DFT results

Calculations on Na3 O6 Ru1 Sc2 in C2/m, monoclinic with r2SCAN meta-GGA yield a conduction-band effective mass of 18.00 m_0.
Calculations on Be2Si2As3P in C2 with r2SCAN meta-GGA yield a conduction-band effective mass of 0.44 m_0.
Calculations on Au1 Cr1 Ge1 S3 in Cmcm, orthorhombic with r2SCAN meta-GGA yield a conduction-band effective mass of 1.10 m_0.
Calculations on Al1 Cr1 Fe1 Hf1 in F-43m, cubic with r2SCAN meta-GGA yield a conduction-band effective mass of 1.60 m_0.